First-principles data

Task: estimate the r²SCAN with a full core hole result for an O atom (neighbours In at 2.05 Å (which has 6 O), In at 2.06 Å (6 O), In at 2.34 Å (6 O)) in a-InGaZnO4 cooled at a rate of 3 × 10¹² K/s (defect-free, quenched sample 4, 1 eV broadening, energy scale calibrated to ZnO's measured peak) (remark: not checked against measurements; a learned potential made the glass).
Answer: maximum cross-section σ_max of the 1st of 3 O K-edge absorption peaks 1.08 Mb, σ_abs at O K-edge peak 2 of 3 0.75 Mb and O K-edge XANES peak cross-section (peak 3 of 3) 0.42 Mb